Task: estimate the PBE result for orthorhombic KBa (Cmcm, #63).
Answer: magnetic moment per atom 0.00 μB/atom

Task: estimate the r2SCAN result for Fe2SbO6 (P42nm).
Answer: formation energy from the elements -1.51 eV per atom

Q: What does PBE give for orthorhombic Na$_2$CrSe$_2$ (Cmc2$_1$, #36)?
A: The atomic volume is 24.0 A^3/atom.

Q: What does PBEsol+U+V (U and V by linear response) give for FeS2O6F2 (P1)?
A: The highest PBEsol+U+V on-site magnetic moment is 3.49 Bohr magnetons.

Q: What does r2SCAN+rVV10 give for tetragonal TiFeRu$_4$Sn$_2$ (I4$_1$/amd, #141)?
A: The atomic volume is 14.9 A^3/atom.

Q: What does r2SCAN+rVV10 give for orthorhombic Na$_2$PdSe$_2$ (Cmc2$_1$, #36)?
A: The formation energy from the elements is -0.93 eV per atom.

Task: estimate the r2SCAN+rVV10 result for monoclinic KYZrS$_4$ (P2$_1$/m, #11).
Answer: magnetic moment per atom 0.00 μB/atom

Q: What does PET-OMat give for orthorhombic Np$_3$Rh$_3$Ga$_8$ (Imm2, #44) (temperature: 1200)?
A: The max(α$_a$, α$_b$, α$_c$) − min(α$_a$, α$_b$, α$_c$) for 300–1200 K (MD, universal ML potential) is 24.0 ppm/K.